Computed values

Formula & Symmetry & System & Functional & Remark & Result \\
\hline
lithium uranium molybdenum oxide Li$_2$UMo$_2$O$_{10}$ & No. 2 & neutral missing O atom (site 1 of 5), 30-atom cell, μ$_i$ = μ$_i$(pure element) & HSE06 & doubtful: it includes the strain energy of another functional's geometry & defect formation energy 4.90 eV \\
potassium gold bromide K$_2$AuBr$_5$ & No. 107 & - & r²SCAN & - & hole mass (harmonic mean over directions) 0.408 m_e \\
Ga7P3AsSb3 & P1 & - & r²SCAN & - & lattice constant a 4.087 Å; lattice constant b 4.087 Å; lattice constant c 23.51 Å \\
vanadium niobium oxide VNbO$_4$ & No. 35 & (010) surface plane, d$_{slab}$ = 10.0 Å & BEEF-vdW & doubtful: it includes the strain energy of another functional's geometry & surface energy 0.51 J/m2 \\
intermetallic Sc$_3$Cu$_2$Zn & No. 123 & Pd at the Cu position, doped with 25% palladium & PBEsol & - & density of states within about 0.4 eV of the Fermi level 0.804 states/eV per atom \\
sodium ruthenium bismuth oxide NaRuBi$_2$O$_6$ & No. 14 & (001) surface plane, d$_{slab}$ = 16.0 Å & r²SCAN & not the ground state; doubtful: two programs disagree under PBEsol & net moment 0.30 μB/atom \\
C4 Ge3 Si2 Sn3 & No. 1 & - & PBEsol & - & volume 16.8 Å³/atom \\
zirconium indium telluride Zr$_4$InTe$_8$ & No. 166 & neutral missing Te atom (3-fold site), 26-atom cell, μ$_i$ = μ$_i$(pure element) & r²SCAN & - & defect formation energy 2.93 eV \\
intermetallic MnFe$_5$Co$_6$ & No. 71 & neutral missing Fe atom (site 2 of 3), 24-atom supercell & r²SCAN & - & density of states within about 0.4 eV of the Fermi level 0.422 states/eV per atom; spin polarisation near the Fermi level -37.53 %; net spin moment of the cell 52.94 μB; largest spin moment on one atom 3.390 μB \\
magnesium zinc nitride Mg$_2$ZnN$_2$ & No. 12 & (100) surface plane, d$_{slab}$ = 18.5 Å & HSE06 & - & calculated band gap 1.68 eV \\
hafnium tantalum carbide HfTa$_5$C$_5$ & No. 12 & neutral missing Ta atom (site 1 of 3), 33-atom supercell & PBEsol & - & density of states within about 0.4 eV of the Fermi level 0.295 states/eV per atom \\
I1 S1 Y1 & - & 2D slab & SCAN+rVV10 & - & calculated widest gap near the Fermi level 3.260 eV; calculated gap between filled and empty levels 3.260 eV \\
indium gallium arsenide InGa$_2$As$_3$ & No. 115 & neutral In on the Ga site (site 2 of 3), 24-atom cell, μ$_i$ = μ$_i$(pure element) & r2SCAN+D3(BJ)+SOC & doubtful: it includes the strain energy of another functional's geometry & defect formation energy 0.16 eV \\
cadmium tin oxide CdSnO$_2$ & No. 11 & - & r2SCAN+D3(BJ) & - & lattice constant a 6.025 Å; lattice constant b 5.638 Å; lattice constant c 7.721 Å \\
α-ruthenium tetraphosphide & - & (010) surface plane, d$_{slab}$ = 4.7 Å & r2SCAN+rVV10 & - & ionization energy 5.46 eV \\
C3 N6 Y2 & No. 167 & In at the Y position, 1 of 8 replaced & PBEsol & - & calculated widest gap near the Fermi level 3.329 eV; calculated gap between filled and empty levels 3.329 eV \\